DFT results

## Ti3Sn (Pm-3m), Pb substituting for Ti, 1 in 24
HSE06 results
substitutional energy: 0.72 eV

## SrCaNb2O6 (I-42m), Bi(Ca), 1 in 4
HSE06 results
substitutional energy: 5.91 eV

## V3Al (Pm-3n), Mo substituting for Al, 1 in 8
r²SCAN results
substitutional energy: 0.41 eV

## Sr2SnO4 (Cmce), Ti(Sr), 1 in 8
SCAN+rVV10 results
remark: doubtful: it includes the strain energy of another functional's geometry
substitutional energy: 1.59 eV